| compound | space group | functional | density [g/cm³] | cohesive energy [eV per atom] |
|---|---|---|---|---|
| LiMgZnAlTe4 | I-4, tetragonal | r²SCAN+rVV10 | 4.39 | 3.14 |